* HfPtS4 [P-3m1], +1% (0001) biaxial strain: rVV10 lowest optical phonon at the zone centre (negative if imaginary) 28.05 cm⁻¹
* Si3C [P-3m1]: DFT-PBEsol (remark: without LO-TO splitting) top optical phonon 734 cm-1